DFT results

Q: What does PBEsol give for Si7C [P-4m2]?
A: The average volume per atom is 17.2 Å3/atom.

Q: What does HISS give for Al4CuIr2 [R-3m] (+1.5% shear, axes [1-100] and [11-20])?
A: The density of states within about 0.2 eV of the Fermi energy is 0.151 states/eV per atom, the strain energy Es is 1.027 meV per atom and the stress in shear is 1.477 GPa.

Q: What does SevenNet-l3i5 (machine-learned potential) give for Bi2AuRuO6 [R3]?
A: The formation energy is -0.80 eV per atom.

Q: What does HSE03 give for Zn2SeTe [P-4m2]?
A: The theoretical energy gap is 1.77 eV.
Experimentally, ZnSe0.5Te0.5 (alloy, F-43m) has a band gap of 2.12 eV.

Q: What does LAK give for hexagonal CrSi2 (pressure: 5 GPa)?
A: The theoretical direct band gap is 0.981 eV.
Measurements on CrSi2 (P6222) at ambient pressure find a smallest direct gap of 0.67 eV (optical absorption).

Q: What does r2SCAN give for AlGaP2 [Pmc2_1] (at the lattice parameters of GaAlAs2)?
A: The average nearest-neighbor distance ⟨dNN⟩ is 2.451 angstrom and the mean bond length between the P site and its 4 nearest neighbours is 2.457 angstrom.

Task: estimate the r2SCAN+D3(BJ) result for CuRhTe4 [P2/m] (uniaxial ε_[100] = +1.6%, ε⊥ = 0).
Answer: density of states within about 0.2 eV of the Fermi energy 0.333 states/eV per atom

Q: What does r2SCAN+SOC give for Na4BaSr3As4 [P-43m]?
A: The formation energy is -1.04 eV per atom.

Q: What does r2SCAN give for Au4Pd6YCa [Immm]?
A: The average distance between Y and its 6 nearest neighbours is 3.093 angstrom.

Task: estimate the LDA result for CsCl-type CsBr [Pm-3m].
Answer: average volume per atom 35.3 Å3/atom

Task: estimate the r2SCAN result for SnMgPAs [R3m].
Answer: average volume per atom 26.5 Å3/atom

Task: estimate the r2SCAN result for Zn3LiTlO4 [Cm].
Answer: average volume per atom 12.4 Å3/atom